Computed values

orthorhombic MgGeCS (Pmm2)
functional: DFT-PBEsol
effective mass of electrons: 0.37 m₀

Bi2WO6 (Cmce)
functional: DFT-PBEsol
remark: doubtful
effective mass of electrons: 0.32 m₀

monoclinic Ge4SSe2Te (Pm), +1.2% [100] uniaxial strain
functional: rev-vdW-DF2
remark: doubtful
effective mass of electrons: 0.24 m₀

CsCl-type cesium bromide (Pm-3m), under 1 GPa
functional: DFT (LDA)
effective mass of electrons: 0.29 m₀

monoclinic SnSiO4 (P21), under biaxial strain of -1% in the (010) plane
functional: DFT-PBEsol
effective mass of electrons: 0.52 m₀

SrMg2N2 (P4mm), -1% uniaxial strain along [100]
functional: TPSS
effective mass of electrons: 0.24 m₀

rhombohedral zinc metastannate (R3c), under biaxial strain of +1% in the (0001) plane
functional: PBE+D3(BJ)
effective mass of electrons: 0.18 m₀

monoclinic BiSbS3 (Cm), cell parameters taken from BiSbSe3
functional: PBE+D3(BJ)
effective mass of electrons: 0.28 m₀